Simulation summary

When La₃PN₅ (space group I4/mcm) is calculated with r²SCAN, the number of electrons in occupied 2p states per N atom is 4.0 and the barycentre of the filled part of the N 2p band referenced to the Fermi energy is -2.26 eV.

We ran r2SCAN+U on K₂NpBr₂Cl₄ (space group I4/mmm) and found that its number of electrons in occupied 3p states per K atom is 6.0, its centroid of the occupied K 3p PDOS (E_VBM = 0) is -12.48 eV, its number of electrons in occupied 6d states per Np atom is 2.3, its number of electrons in occupied 5f states per Np atom is 3.8, its centroid of the occupied Np 5f PDOS (E_VBM = 0) is -0.68 eV and its number of electrons in occupied 4p states per Br atom is 5.4.